[GGA-PBEsol] PbSi2Ge3 in Imm2, orthorhombic: a-axis lattice constant = 4.069 Å, b = 12.25 Å, c-axis lattice parameter = 5.824 Å, calculated density = 5.507 g/cm^3, ⟨dNN⟩ = 2.448 Å, shortest interatomic contact = 2.402 Å
[r²SCAN] InAl4P3As2 in R3m, rhombohedral: a-axis lattice constant = 3.986 Å, c-axis lattice parameter = 48.88 Å
[GGA-PBEsol] CoNi2O3 in P-3m1, trigonal: a-axis lattice constant = 2.872 Å, c-axis lattice parameter = 7.378 Å
[GGA-PBE] HfTi2GeO8 in P2/m, monoclinic: a-axis lattice constant = 4.646 Å, b = 3.037 Å, c-axis lattice parameter = 9.329 Å